First-principles data

With DFT (r2SCAN), we obtain for Sc2InAl3Cu3O12 [Cm] an E$_{form}$ of -2.46 eV atom⁻¹.
Calculations on Sc$_2$Ge$_2$Te$_5$ [P$\bar{3}$m1, no. 164] with revTPSS (remark: doubtful: it includes the strain energy of another functional's geometry) yield an E$_{form}$ of -0.71 eV atom⁻¹.
Calculations on ordered Hf$_{0.25}$Ti$_{0.75}$Si [Pm, no. 6] (30% unlike-species pairs, Pm ordering) with PW91 (remark: doubtful: it includes the strain energy of another functional's geometry) yield an E$_{form}$ of -0.75 eV atom⁻¹.
Calculations on LiMg$_2$Pt [Fm$\bar{3}$m, no. 225] with revPBE yield an E$_{form}$ of -0.61 eV atom⁻¹.